First-principles data

Within hybrid DFT (HSE06), Al2PSb (space group R3m) (at 3 GPa) is found to have a theoretical minimum direct band gap of 1.188 eV.